DFT results

With r2SCAN, we obtain for Sc4AuSnO [Cmcm] an ε_1 at 633 nm of 1.9 and an Im(ε) at 633 nm of 18. Calculations on cubic intermetallic HfPdAuGa [F-43m] with r2SCAN yield an ε_1 at 633 nm of -8.1 and an Im(ε) at 633 nm of 17. Calculations on monoclinic RhBiSb (rhodium bismuth antimonide) [P21/c] with r2SCAN yield an ε_1 at 633 nm of 17 and an Im(ε) at 633 nm of 25. With r2SCAN, we obtain for orthorhombic intermetallic MgIrPt2 [Cmmm] an ε_1 at 633 nm of -14 and an Im(ε) at 633 nm of 24. Calculations on orthorhombic LaY4S5 (lanthanum yttrium sulfide) [Immm] with r2SCAN yield an ε_1 at 633 nm of -6.2 and an Im(ε) at 633 nm of 2.1. Calculations on orthorhombic Ca3Pd2Ge3 (calcium palladium germanide) [Cmcm] with r2SCAN yield an ε_1 at 633 nm of 2.8 and an Im(ε) at 633 nm of 14. With r2SCAN, we obtain for MgHf4Zn [P4/mmm] an ε_1 at 633 nm of -1.7 and an Im(ε) at 633 nm of 23. With r2SCAN, we obtain for hexagonal intermetallic Hf6NiAl2 [P-62m] an ε_1 at 633 nm of 5.1 and an Im(ε) at 633 nm of 22. Calculations on m = 4 monophosphate tungsten bronze W2O8P with r2SCAN+U yield an ε_1 at 633 nm of 2.8 and an Im(ε) at 633 nm of 2.4. Calculations on orthorhombic intermetallic Ca2AgZn [Amm2] with r2SCAN yield an ε_1 at 633 nm of -10 and an Im(ε) at 633 nm of 8.4. Calculations on tetragonal intermetallic Rh5Ga4Al [P4/mmm] with r2SCAN yield an ε_1 at 633 nm of 4.1 and an Im(ε) at 633 nm of 13. With r2SCAN, we obtain for hexagonal intermetallic Ca2Ag [P-62m] an ε_1 at 633 nm of -12 and an Im(ε) at 633 nm of 7.6. Calculations on tetragonal BaAu2GaGe (barium gold gallium germanide) [P4/nmm] with r2SCAN yield an ε_1 at 633 nm of -4.4 and an Im(ε) at 633 nm of 19. Calculations on monoclinic intermetallic La2Pd2Al [C2/c] with r2SCAN yield an ε_1 at 633 nm of -8.5 and an Im(ε) at 633 nm of 17. With r2SCAN, we obtain for tetragonal Sc8SnS4 (scandium tin sulfide) [I4/m] an ε_1 at 633 nm of -0.36 and an Im(ε) at 633 nm of 12. Calculations on monoclinic La4Sb2AsP [P2/m] with r2SCAN+rVV10 yield an ε_1 at 633 nm of 7.3 and an Im(ε) at 633 nm of 8.2. With r2SCAN, we obtain for tetragonal V2CuSb3 (vanadium copper antimonide) [P-4m2] an ε_1 at 633 nm of 16 and an Im(ε) at 633 nm of 21. With r2SCAN, we obtain for Y2RuIrAl [Imm2] an ε_1 at 633 nm of 1.5 and an Im(ε) at 633 nm of 16. Calculations on ScNiRuIn [F-43m] with r2SCAN yield an ε_1 at 633 nm of 1.7 and an Im(ε) at 633 nm of 15. Calculations on hexagonal intermetallic PdPtAl [P63/mmc] with r2SCAN yield an ε_1 at 633 nm of -3.5 and an Im(ε) at 633 nm of 20. Calculations on tetragonal intermetallic Y2ScCu3 [P4/mmm] with r2SCAN yield an ε_1 at 633 nm of -3.1 and an Im(ε) at 633 nm of 6.6. Calculations on tetragonal Ca2IrSi2 (calcium iridium silicide) [P4/mbm] with r2SCAN yield an ε_1 at 633 nm of 8.4 and an Im(ε) at 633 nm of 13. Calculations on orthorhombic Sc3O2N [Immm] with r2SCAN yield an ε_1 at 633 nm of -7.7 and an Im(ε) at 633 nm of 1.8. With r2SCAN, we obtain for tetragonal intermetallic Sr2Rh4InSn3 [P-4m2] an ε_1 at 633 nm of -6.4 and an Im(ε) at 633 nm of 14. Calculations on InNbSeS [P3m1] with r2SCAN yield an ε_1 at 633 nm of 4.0 and an Im(ε) at 633 nm of 11. With r2SCAN, we obtain for monoclinic intermetallic MgPd8In2 [C2/m] an ε_1 at 633 nm of -7.4 and an Im(ε) at 633 nm of 18. Calculations on Ba2AgZn3Ge4 [P-4m2] with r2SCAN yield an ε_1 at 633 nm of 5.4 and an Im(ε) at 633 nm of 15. With r2SCAN, we obtain for hexagonal Zr6PtSe2 (zirconium platinum selenide) [P-62m] an ε_1 at 633 nm of -0.89 and an Im(ε) at 633 nm of 25. With r2SCAN, we obtain for cubic intermetallic RhPdCuIn [F-43m] an ε_1 at 633 nm of -3.4 and an Im(ε) at 633 nm of 19. Calculations on orthorhombic Ca3Cu7Ge4 (calcium copper germanide) [Imm2] with r2SCAN yield an ε_1 at 633 nm of -3.7 and an Im(ε) at 633 nm of 20. With r2SCAN, we obtain for CeMgTl [P-62m] an ε_1 at 633 nm of -2.6 and an Im(ε) at 633 nm of 26. Calculations on tetragonal intermetallic TiCo5Ga2 [I4/mmm] with r2SCAN yield an ε_1 at 633 nm of 6.7 and an Im(ε) at 633 nm of 24.